{"compound": "CrTh2TiN6", "space_group": "R3", "method": "r2SCAN", "remark": "without LO-TO splitting", "highest Γ-point phonon frequency [1/cm]": 855}
{"compound": "CsHgScSe3", "space_group": "P21/m, No. 11", "method": "r2SCAN+rVV10", "remark": "without LO-TO splitting", "highest Γ-point phonon frequency [1/cm]": 259}
{"compound": "LiBaSb", "space_group": "P63/mmc", "method": "r2SCAN", "remark": "without LO-TO splitting", "highest Γ-point phonon frequency [1/cm]": 325}
{"compound": "double perovskite Ba2YSbO6", "space_group": "Fm-3m", "method": "r2SCAN", "remark": "without LO-TO splitting", "highest Γ-point phonon frequency [1/cm]": 760}
{"compound": "RbAuF2", "space_group": "R-3m", "method": "r2SCAN", "remark": "without LO-TO splitting", "highest Γ-point phonon frequency [1/cm]": 518}